First-principles data

Task: estimate the r2SCAN+rVV10 result for a freestanding 10-cation-layer (010) slab cleaved from bulk C2/m β-Ga2O3 (indexed on a 12.2 × 3.0 × 5.8 Å cell, with 3 × (O added as a peroxide) on each face per 69 Å² cell) (remark: not checked against measurements).
Answer: surface stress fxx (x along the 5.81 Å cell edge, tensile > 0) 2.32 N/m, in-plane surface stress normal to the 5.81 Å lattice vector (positive = tensile) -0.64 N/m and magnitude of the surface shear stress along the 5.81 Å cell edge 0.21 N/m